First-principles data

compound & case & functional & remark & quadrupole coupling C_Q of ⁶⁷Zn [MHz] & field-gradient asymmetry η \\
\hline
amorphous InGaZnO4 (a-InGaZnO4) & Zn atom (with a share of the trapped electrons; neighbours O at 2.02, 2.04 and 2.13 Å; nearest metal In at 2.61 Å; 1.7 Å from the defect) at an O vacancy holding one H (charge -1; as H on metal; the missing O was bonded to 3 In and 1 Zn; nearest metals Zn at 1.7 Å, In at 2.0 Å, In at 2.3 Å, In at 2.3 Å and Zn at 3.0 Å) & r2SCAN & such values missed their lab check; a learned potential made the glass; it may ionize in a larger cell; metals trap two of the electrons, and in HSE06 such forms are almost never as stable as charge +1; the sign means little, as η is near 1 & 18.2 & 0.99 \\